1. low-density amorphous structure of InGaZnO<sub>4</sub> at 5.53 grams per cubic centimetre, O atom (neighbours Ga at 1.81 Å (which has 4 O), Ga at 1.83 Å (4 O); 2.63 Å from the defect) at an O vacancy holding one H (charge +1; as H on metal; the missing O was bonded to 1 In, 2 Ga and 1 Zn; nearest metals Ga at 1.7 Å, In at 2.5 Å, Ga at 2.6 Å, Zn at 2.7 Å and Ga at 3.4 Å): r2SCAN ΔSCF (remark: not checked against measurements; a learned potential made the glass; without the cell's charged background, about 0.2 eV higher per unit of positive charge) ΔE<sub>B</sub>(O 1s) with respect to the pristine-film O average -0.51 eV
2. Si(001) with an overlayer of HfO<sub>2</sub>, O atom (bonded to 4 Hf at 2.03 to 2.35 Å; 3.8 Å into the amorphous HfO2 from the interface) in a stack: PBEsol ΔSCF on HSE06 geometries (remark: atoms' shifts narrowly missed their lab check; one small model of the interface) O 1s XPS peak shift towards higher binding energy from the average position inside the amorphous HfO<sub>2</sub> 0.05 eV, O 1s binding energy shift without final-state screening, measured from the average line inside the amorphous HfO<sub>2</sub> 0.15 eV, final-state contribution to the O 1s core-level shift relative to the mean line inside the amorphous HfO<sub>2</sub> -0.10 eV
3. a-Al<sub>2</sub>O<sub>3</sub> on a-InGaZnO<sub>4</sub>, O atom (bonded to 3 Al at 1.80 to 1.98 Å; 4.7 Å from the defect's centre; 1.2 Å into the amorphous Al2O3 from the interface) at an O vacancy (charge +2; 2.0 Å into the amorphous Al2O3 from the interface) in a stack: HSE06 ΔSCF (remark: atoms' shifts narrowly missed their lab check; one small model of the interface; includes a wider rearrangement of the stack; the band offset between the layers probably has the wrong sign; not converged with the cell's size) O 1s XPS peak shift toward higher binding energy from the average position inside the amorphous InGaZnO<sub>4</sub> before the defect is introduced 1.24 eV
4. a-HfO<sub>2</sub> on a-InGa<sub>3</sub>Zn<sub>2</sub>O<sub>8</sub>, O atom (bonded to 2 Ga at 1.94 to 2.15 Å, 1 Zn at 1.98 Å and 1 In at 2.21 Å; 2.3 Å from the defect's centre; 4.7 Å into the amorphous InGa3Zn2O8 from the interface) at an O vacancy (charge +2; 4.1 Å into the amorphous InGa3Zn2O8 from the interface) in a stack: PBEsol ΔSCF on HSE06 geometries (remark: atoms' shifts narrowly missed their lab check; one small model of the interface; includes a wider rearrangement of the stack; atoms move off their sites) defect-induced shift in the O 1s binding energy of the same atom 0.92 eV, initial-state contribution to the O 1s core-level shift relative to the same atom without the defect 1.09 eV, final-state relaxation contribution to the O 1s BE shift vs. the same atom with no defect -0.17 eV
5. In<sub>2</sub>O<sub>3</sub> (amorphous), O atom (of a hydroxyl; neighbours In at 2.19 Å (which has 5 O), In at 2.34 Å (6 O), In at 2.37 Å (6 O); H at 0.992 Å; 0.99 Å from the defect) at interstitial H (charge -1; as a hydroxyl; nearest metals In at 2.6 Å, In at 2.7 Å, In at 3.0 Å, In at 3.2 Å and In at 3.2 Å): LAK ΔSCF on r2SCAN geometries (remark: a learned potential made the glass; it may ionize in a larger cell; metals trap two of the electrons, and in HSE06 such forms are almost never as stable as charge +1; includes a lasting rearrangement of the glass; without the cell's charged background, about 0.2 eV higher per unit of positive charge) ΔE<sub>B</sub>(O 1s) with respect to the pristine-film O average 1.69 eV
6. amorphous In-Ga-Zn oxide (In:Ga:Zn = 1:3:2), O atom (neighbours Ga at 1.81 Å (which has 4 O), In at 2.11 Å (5 O), In at 2.34 Å (5 O); 2.06 Å from the defect) at an O vacancy (charge +2; the missing O was bonded to 1 In, 1 Ga and 1 Zn; nearest metals Zn at 1.7 Å, Ga at 2.0 Å, In at 2.3 Å, Ga at 2.6 Å and Ga at 2.8 Å): LAK ΔSCF on r2SCAN geometries (remark: not checked against measurements; a learned potential made the glass; without the cell's charged background, about 0.2 eV higher per unit of positive charge) ΔE<sub>B</sub>(O 1s) with respect to the pristine-film O average 0.44 eV
7. hydroxylated anatase TiO<sub>2</sub>(001) surface (4.7 terminal OH/nm²), O atom (in C6H15O3Ti; bonded to C and Ti, and to Ti of the surface) of the adsorbed product of the step O-Ti(OiPr)3* + H2O → O-Ti(OH)(OiPr)2* + iPrOH (earlier: Ti(OiPr)4 binds at O-H and loses OiPr as iPrOH), coverage = 0.78/nm2: r2SCAN ΔSCF on r2SCAN+rVV10 geometries (remark: not checked against measurements; the real surface's full reconstruction is left out; the product may have lower forms) core-level O 1s binding-energy shift (relative to O bonded to C and Ti in gaseous Ti(OiPr)4) 0.21 eV, initial-state part of the O 1s shift (relative to O bonded to C and Ti in gaseous Ti(OiPr)4) 1.50 eV, final-state (screening) part of the O 1s shift (relative to O bonded to C and Ti in gaseous Ti(OiPr)4) -1.29 eV
8. Al<sub>2</sub>O<sub>3</sub>/GaN(0001) stack, O atom (bonded to 2 Al at 1.82 to 1.90 Å and 1 Ga at 1.90 Å; 1.0 Å into the amorphous Al2O3 from the interface at the Ga face (0001) of GaN) in a stack: PBEsol ΔSCF on HSE06 geometries (remark: atoms' shifts narrowly missed their lab check; one small model of the interface; the glass has partly ordered) O 1s XPS peak shift towards higher binding energy from the average position inside the amorphous Al<sub>2</sub>O<sub>3</sub> -0.51 eV, O 1s binding energy shift without final-state screening, measured from the average line inside the amorphous Al<sub>2</sub>O<sub>3</sub> 0.12 eV, final-state contribution to the O 1s core-level shift relative to the mean line inside the amorphous Al<sub>2</sub>O<sub>3</sub> -0.63 eV